r2SCAN+D4 run on BaZnCl4 (space group Pbcn), neutral Cl vacancy (site 1 of 2), 24-atom cell, from the pure elements (remark: doubtful: it includes the strain energy of another functional's geometry) finished: energy of formation = 4.17 eV
r2SCAN run on AgCu₈ (space group I4/mmm), In replacing Ag (In_{Ag}), 1 in every 5 substituted finished: substitution energy = -0.16 eV
v2-sregTM run on UIr₃B₂ (space group P6/mmm), Rh replacing Ir (Rh_{Ir}), 1 in every 18 substituted finished: average DOS within approximately ±0.4 eV of the Fermi level = 0.787 states/eV per atom, spin polarisation of the electronic states near the Fermi level = 52.92 %, net μ_spin per cell = 12.37 Bohr magnetons, largest on-site spin moment = 2.140 Bohr magnetons
GW (G₀W₀@HSE06) run on two-layer pseudowollastonite (CaSiO3) (space group C2/c), Sb substituting for Si (site 1 of 2), 1 in 6 finished: calculated largest eigenvalue gap in the neighborhood of the Fermi level = 3.590 eV, calculated gap between the highest occupied and lowest unoccupied levels = 3.590 eV
PBEsol run on SnGeSi₄ (space group P3m1), neutral antisite Si on the Sn sublattice (Si_{Sn}) (next to 3 Ge and 1 Si), 36-atom cell, μi = μi(pure element) finished: energy of formation = -0.50 eV
r2SCAN+SOC run on TaNb₂Si₂ (space group P4/mbm), (100) facet, film 13.4 angstroms in thickness finished: calculated bandgap = 0.00 eV
r2SCAN run on Sc₂AsSe (space group P6₃/mmc), vanadium replacing Sc, 1 in every 16 substituted finished: lattice constant a = 3.836 Å, unit-cell parameter c = 12.86 Å, mean dopant–neighbour distance over the 6 closest atoms = 2.699 Å, relative variation of the volume per atom = -0.660 %
r2SCAN+rVV10 run on Sc₂GeSe₄ (space group R3m) finished: calculated gap between the highest occupied and lowest unoccupied levels = 0.130 eV